ordered WS1.75Se0.25 (P3m1, trigonal), As atom occupying a Se lattice site, 1 out of 4; PBE+D3(BJ); a-axis length 3.170 Å; lattice parameter c 24.36 Å; average of the 3 shortest interatomic distances from the doping site 2.554 Å; relative change in mean atomic volume -0.305 %
TaWS2Se2 (P3m1, trigonal), Sb atom occupying a Se lattice site (site 1 of 4), 1 out of 12; PBE+D3(BJ); a-axis length 3.258 Å; lattice parameter c 25.19 Å; average of the 3 shortest interatomic distances from the doping site 2.943 Å; relative change in mean atomic volume -0.046 %